[PBEsol] hcp Ti, [0001]–[1-100] shear strain: +1.8%: density of states within about 0.2 eV of the Fermi energy = 1.071 states/eV per atom, Fermi-surface average of vF = 2.702 10⁵ m/s, energy difference ΔE with respect to the unstrained lattice = 0.818 meV per atom, τ = 0.806 GPa
[LDA] VBC [P-6m2]: density of states within about 0.2 eV of the Fermi energy = 0.639 states/eV per atom, Fermi-surface average of vF = 4.451 10⁵ m/s
[r²SCAN] Li5ZrNAs2 [P4/mmm] (remark: doubtful: the k-mesh, or the interpolation on it, may be too coarse): density of states within about 0.2 eV of the Fermi energy = 0.082 states/eV per atom
[optB88-vdW] MoVS4 [P-6m2]: density of states within about 0.2 eV of the Fermi energy = 0.330 states/eV per atom, spin polarization P close to the Fermi level = -37.33 %, maximum spin magnetic moment on a single atom = 0.687 μB